crystal, case, method, remark, result
"Si-Si bond breaking in SiF2-Si by H2O with H3PO4 assistance, edge site, ten-atom Si cage with H termination, (100)-face cluster model, aqueous", "3 added explicit waters, c(etchant) = 1 mol/L, along the associative path", r2SCAN-D4/SMD//B3LYP-D4, this method missed its lab check, "Gibbs energy of the reactant complex relative to the separated reactants (25 °C) 30.8 kJ/mol; Gibbs energy of the first transition state relative to the separated reactants (Si-O forms and 2 H transfers, 25 °C) 55.1 kJ/mol; Gibbs energy of the intermediate relative to the separated reactants (adduct, 25 °C) 32.5 kJ/mol; Gibbs energy of the second transition state relative to the separated reactants (Si-Si breaks and 2 H transfers, 25 °C) 78.8 kJ/mol; Gibbs energy of the product complex relative to the separated reactants (25 °C) -67.0 kJ/mol"
amorphous In-Ga-O with In:Ga = 1:2, "In atom (bonded to 6 O; 2.95 Å from the defect) at interstitial H (charge -1; as H on metal; nearest metals Ga at 1.6 Å, In at 2.1 Å, Ga at 2.8 Å, Ga at 2.8 Å and Ga at 2.8 Å)", LAK on r2SCAN geometries, "such values missed their lab check, which had only other elements; a learned potential made the glass; usually not the lowest form at this charge", quadrupole coupling C_Q of ¹¹⁵In -284 MHz